Simulation summary

DFT (r2SCAN) predicts that V3C2 in Cmcm, No. 63 has an average DOS within approximately ±0.2 eV of the Fermi level of 0.454 states/eV per atom, a Hill shear modulus of 174.9 GPa, a Young's modulus (Voigt–Reuss–Hill average) of 436.1 GPa, a Poisson's ratio (Voigt–Reuss–Hill average) of 0.247, a vL (polycrystal) of 9.268 km s⁻¹ and a transverse acoustic velocity vT in polycrystalline form of 5.374 km s⁻¹.
mBEEF gives niobium dioxide (NbO2) in I41/amd, No. 141 an average DOS within approximately ±0.2 eV of the Fermi level of 0.236 states/eV per atom and a total energy with respect to the I41/a structure of 81.70 meV/atom.
optB86b-vdW gives NbSe in P-6m2 (on the lattice of NbS) an average DOS within approximately ±0.2 eV of the Fermi level of 0.557 states/eV per atom and a Fermi velocity averaged over the Fermi surface of 5.755 10⁵ m/s.
DFT (r2SCAN) predicts that NbPdNO in P4/nmm (on the lattice of NbNiNO) has an average DOS within approximately ±0.2 eV of the Fermi level of 0.339 states/eV per atom.
BEEF-vdW gives ordered Sn0.625Si0.375 in P-4m2, No. 115 ([110]–[001] shear strain: +1.12%) an average DOS within approximately ±0.2 eV of the Fermi level of 0.109 states/eV per atom.
AM05 predicts that Ta4Ni in I4/m, No. 87 has an average DOS within approximately ±0.2 eV of the Fermi level of 1.090 states/eV per atom.
PBEsol+SOC predicts that LaGa2 in P6/mmm, No. 191 (uniaxially strained by +2% along [1-100]) has an average DOS within approximately ±0.2 eV of the Fermi level of 0.564 states/eV per atom and a Fermi velocity averaged over the Fermi surface of 4.525 10⁵ m/s.
rev-vdW-DF2 predicts that HfTaSnTe6 in P3m1, No. 156 (ε = +3% along [11-20], all other strain components zero) has an average DOS within approximately ±0.2 eV of the Fermi level of 0.574 states/eV per atom, a strain energy of 5.659 meV/atom and an axial stress under uniaxial loading (tensile positive) of 1.981 GPa.
HLE17 gives Pt2Ga in P63/mmc, No. 194 (at the lattice parameters of Pt2Al) an average DOS within approximately ±0.2 eV of the Fermi level of 0.216 states/eV per atom.
rev-vdW-DF2 gives SnCu2SbBi2 in Cm, No. 8 (at the lattice parameters of SnAu2SbBi2) an average DOS within approximately ±0.2 eV of the Fermi level of 0.377 states/eV per atom.
LAK predicts that BaLaTi2N5 in P4/mmm, No. 123 (uniaxially strained by +1.5% along [001]) has an average DOS within approximately ±0.2 eV of the Fermi level of 0.543 states/eV per atom, a strain energy of 1.912 meV/atom and an axial stress under uniaxial loading (tensile positive) of 3.112 GPa.
rSCAN predicts that Fe4Ti3Si in Im-3m, No. 229 has an average DOS within approximately ±0.2 eV of the Fermi level of 0.111 states/eV per atom.
vdW-DF3-opt2 predicts that TiRe2S4Se2 in P3m1 (at 2 GPa) has an average DOS within approximately ±0.2 eV of the Fermi level of 0.629 states/eV per atom.
DFT (PBEsol) predicts that PtCu5In4 in P3m1, No. 156 (at the lattice parameters of PtCu5Al4) has an average DOS within approximately ±0.2 eV of the Fermi level of 0.317 states/eV per atom.
BEEF-vdW predicts that SrCaIrPtSn4 in Amm2, No. 38 ((001) plane strained biaxially by -0.5%) has an average DOS within approximately ±0.2 eV of the Fermi level of 0.400 states/eV per atom.
DFT (PBEsol) predicts that PdNi3B2 in Fmm2, No. 42 (uniaxially strained by +2% along [100]) has an average DOS within approximately ±0.2 eV of the Fermi level of 0.554 states/eV per atom, a strain energy of 2.715 meV/atom and an axial stress under uniaxial loading (tensile positive) of 4.899 GPa.
DFT (r2SCAN) gives Ta2MoPt in P4/mmm, No. 123 an average DOS within approximately ±0.2 eV of the Fermi level of 0.803 states/eV per atom and a Fermi velocity averaged over the Fermi surface of 4.183 10⁵ m/s.
HISS gives LaErCu2Si2 in P-3m1, No. 164 an average DOS within approximately ±0.2 eV of the Fermi level of 0.195 states/eV per atom, a spin polarization near the Fermi level of 12.16 % and a largest local spin magnetic moment μ_spin of 3.024 Bohr magnetons.
optB86b-vdW+U gives chromium(III) chloride (CrCl3) in Pm-3m, No. 221 an average DOS within approximately ±0.2 eV of the Fermi level of 1.175 states/eV per atom, a Fermi velocity averaged over the Fermi surface of 1.843 10⁵ m/s, a spin polarization near the Fermi level of 92.49 % and a largest local spin magnetic moment μ_spin of 4.198 Bohr magnetons. Measurements on CrCl3 (hexagonal) find an ordered moment of 2.7 μB (for Cr, neutron diffraction).
optB86b-vdW predicts that SnHfMoS6 in P3m1, No. 156 (under an applied pressure of 6 GPa) has an average DOS within approximately ±0.2 eV of the Fermi level of 0.206 states/eV per atom.
DFT (r2SCAN) gives fluorite-type PtSn2 in Fm-3m, No. 225 ((111) plane strained biaxially by +1.5%) an average DOS within approximately ±0.2 eV of the Fermi level of 0.327 states/eV per atom, a Fermi velocity averaged over the Fermi surface of 9.117 10⁵ m/s, a strain energy of 4.245 meV/atom and a mean biaxial stress (tension positive) of 2.047 GPa.
vdW-DF-cx predicts that Ni5Au in P4/mmm has an average DOS within approximately ±0.2 eV of the Fermi level of 1.617 states/eV per atom, a spin polarization near the Fermi level of -74.53 % and a largest local spin magnetic moment μ_spin of 0.616 Bohr magnetons.
DFT (r2SCAN) gives manganese diboride (MnB2) in R-3m, No. 166 an average DOS within approximately ±0.2 eV of the Fermi level of 0.535 states/eV per atom.
DFT (PBEsol) gives MgGeBi2 in P4/mmm (remark: doubtful) an average DOS within approximately ±0.2 eV of the Fermi level of 0.504 states/eV per atom and a Fermi velocity averaged over the Fermi surface of 9.099 10⁵ m/s.
HSEsol gives CoAu2Ga2 in P3m1 an average DOS within approximately ±0.2 eV of the Fermi level of 0.264 states/eV per atom, a spin polarization near the Fermi level of -8.59 % and a largest local spin magnetic moment μ_spin of 1.985 Bohr magnetons.
DFT (r2SCAN) predicts that Fe3Ni in P4/mmm, No. 123 (remark: doubtful: two programs disagree under PBEsol) has an average DOS within approximately ±0.2 eV of the Fermi level of 0.653 states/eV per atom.
mBEEF gives HfV3CN2 in Imm2, No. 44 an average DOS within approximately ±0.2 eV of the Fermi level of 0.601 states/eV per atom.
hybrid DFT (HSE06) gives WMn2AlB4 in Pmmm, No. 47 an average DOS within approximately ±0.2 eV of the Fermi level of 0.350 states/eV per atom, a spin polarization near the Fermi level of -11.02 % and a largest local spin magnetic moment μ_spin of 3.295 Bohr magnetons.
SCAN predicts that Mg3NbAu4 in P4/mmm has an average DOS within approximately ±0.2 eV of the Fermi level of 0.361 states/eV per atom.
HISS predicts that TaCo4Ge5 in P4/mmm, No. 123 has an average DOS within approximately ±0.2 eV of the Fermi level of 0.277 states/eV per atom, a spin polarization near the Fermi level of 17.04 % and a largest local spin magnetic moment μ_spin of 1.278 Bohr magnetons.
hybrid DFT (HSE06) predicts that ReGe in P213, No. 198 (at the lattice parameters of MnGe) has an average DOS within approximately ±0.2 eV of the Fermi level of 0.395 states/eV per atom.
revTPSS predicts that Fe3As in Pm-3n, No. 223 has an average DOS within approximately ±0.2 eV of the Fermi level of 0.625 states/eV per atom, a spin polarization near the Fermi level of -43.32 %, a largest local spin magnetic moment μ_spin of 2.411 Bohr magnetons and a total energy with respect to the Pm-3m structure of -36.55 meV/atom.